[DFT-HSE06] wurtzite AlN (space group P63mc), B on Al's site next to Zr on Al's site, charge 0, spin 1/2, about C1 symmetry, nucleus: Al with 4 N at 1.87 to 1.91 Å, 3.03 Å from the atom with the most spin (remark: the isotropic part lacks core polarization): principal ²⁷Al hyperfine value (smallest in size) = 37.3 MHz, principal ²⁷Al hyperfine value (middle in size) = 38.1 MHz, principal ²⁷Al hyperfine value (largest in size) = 38.9 MHz
[DFT-HSE06] HfSiO4 (space group I41/amd, #141), pair made of a N substitutional on O and an Al substitutional on Si (NO–AlSi), charge +1, spin 1/2, about C1 symmetry, nucleus: Al with 3 O at 1.69 to 1.71 Å and 1 N at 1.94 Å, part of the defect, 1.94 Å from the atom with the most spin (remark: this charge is never the stable one; the isotropic part lacks core polarization): principal ²⁷Al hyperfine value (smallest in size) = -18.8 MHz, principal ²⁷Al hyperfine value (middle in size) = -20.3 MHz, principal ²⁷Al hyperfine value (largest in size) = -20.7 MHz
[DFT-HSE06] HfO2 (space group Pca21), Al on Hf's site next to Al on Hf's site, charge -1, spin 1/2, about C1 symmetry, nucleus: Al with 5 O at 1.87 to 2.18 Å, part of the defect, 2.73 Å from the atom with the most spin (remark: this charge is never the stable one; the electron may be partly the host's own; the isotropic part lacks core polarization): principal ²⁷Al hyperfine value (smallest in size) = -3.52 MHz, principal ²⁷Al hyperfine value (middle in size) = -5.23 MHz, principal ²⁷Al hyperfine value (largest in size) = -5.35 MHz
[DFT-HSE06] HfZrO4 (space group Pc), Al on Hf's site next to N on O's site, polar orthorhombic phase, Hf and Zr in alternate (001) planes, charge +3, spin 1/2, on the O site with 2 Hf and 1 Zr at a mean 2.11 Å, about C1 symmetry, nucleus: Al with 4 O at 1.79 to 1.89 Å, 1 N at 1.94 Å, 1 Hf at 2.91 Å and 1 Zr at 2.93 Å, part of the defect, 1.94 Å from the atom with the most spin (remark: the isotropic part lacks core polarization): principal ²⁷Al hyperfine value (smallest in size) = 27.2 MHz, principal ²⁷Al hyperfine value (middle in size) = 27.8 MHz, principal ²⁷Al hyperfine value (largest in size) = 43.0 MHz
[DFT-HSE06] theta-Al2O3, pair made of a H interstitial defect and a Mg substitutional on Al (H_i–Mg_Al), charge +1, spin 1/2, on the Al site with 6 O at a mean 1.93 Å, about C1 symmetry, nucleus: Al with 4 O at 1.73 to 1.83 Å, 1.83 Å from the atom with the most spin (remark: HSE06, which gave the structure, may spread the hole too far; the isotropic part lacks core polarization): principal ²⁷Al hyperfine value (smallest in size) = -19.5 MHz, principal ²⁷Al hyperfine value (middle in size) = -23.3 MHz, principal ²⁷Al hyperfine value (largest in size) = -23.5 MHz
[DFT-HSE06] wurtzite GaN (space group P63mc), Al on Ga's site next to F on N's site, charge +1, spin 1/2, about Cs symmetry, nucleus: Al with 1 F at 1.81 Å and 3 N at 1.85 to 1.86 Å, part of the defect, 3.56 Å from the atom with the most spin (remark: this charge is never the stable one; the isotropic part lacks core polarization): principal ²⁷Al hyperfine value (smallest in size) = 0.06 MHz, principal ²⁷Al hyperfine value (middle in size) = -0.16 MHz, principal ²⁷Al hyperfine value (largest in size) = 4.35 MHz